Calculated properties

When orthorhombic K₂Se₃ (Cmc2₁) is calculated with r²SCAN, the density ρ is 3.38 g/cm3, the ΔE vs. competing phases is -30 meV atom⁻¹ and the cohesive energy of the solid is 2.81 eV atom⁻¹. Experimentally, it has a density of 3.31 g/cm³ (directly measured, not X-ray density).